DFT results

formula & case & functional & remark & dissociation energy at 0 K [eV] \\
\hline
the gas-phase dissociation BMe2(iPr) → BMe(iPr) + CH3 & - & B2GP-PLYP-D3(BJ)//ωB97X-D3(BJ) & not checked against measurements & 4.32 \\
gas-phase dissociation BMe(NMe3) → B(NMe3) + CH3 & - & CCSD(T)//ωB97X-D3(BJ) & not checked against measurements & 3.53 \\
gas-phase PtI homolysis to Pt and I & - & CCSD(T)//ωB97X-D3(BJ) & not checked against measurements; includes a large, rough spin-orbit shift; a ground state's spin is unsure & 2.49 \\
gas-phase dissociation SnMe3(OCH2CF3) → SnMe3 + OCH2CF3 & - & PBE0-D3(BJ)//ωB97X-D3(BJ) & not checked against measurements & 3.56 \\
gas-phase MoOCl$_{4}$ fragmenting into MoOCl$_{3}$ and atomic chlorine & - & PBE0-D3(BJ)//ωB97X-D3(BJ) & not checked against measurements & 2.04 \\
gas-phase YBr$_{2}$(NH$_{2}$) fragmenting into YBr(NH$_{2}$) and atomic bromine & - & ωB97M-V//ωB97X-D3(BJ) & not checked against measurements & 4.75 \\
gas-phase dissociation InMe(SMe) → InMe + SMe & - & PBE0-D3(BJ)//ωB97X-D3(BJ) & not checked against measurements & 1.62 \\
gas-phase dissociation AlF3(NCMe) → AlF3 + MeCN & NCMe: acetonitrile & PBE0-D3(BJ)//ωB97X-D3(BJ) & not checked against measurements & 1.37 \\
dissociation of gaseous Mo(C$_{4}$H$_{6}$)(CO)$_{3}$ into Mo(C$_{4}$H$_{6}$)(CO)$_{2}$ and CO & ligand: butadiene & B2GP-PLYP-D3(BJ)//ωB97X-D3(BJ) & not checked against measurements & 1.97 \\
dissociation of gaseous Co(C$_{2}$H$_{4}$)$_{2}$ into Co(C$_{2}$H$_{4}$) and C$_{2}$H$_{4}$ & - & r²SCAN-D4//ωB97X-D3(BJ) & not checked against measurements; a ground state's spin is unsure & 2.08 \\
gas-phase dissociation SnMe2(OMe)2 → SnMe(OMe)2 + CH3 & - & PBE0-D3(BJ)//ωB97X-D3(BJ) & not checked against measurements & 2.78 \\
the gas-phase dissociation SnEt2Cl → SnEtCl + C2H5 & - & r²SCAN-D4//ωB97X-D3(BJ) & not checked against measurements & 1.19 \\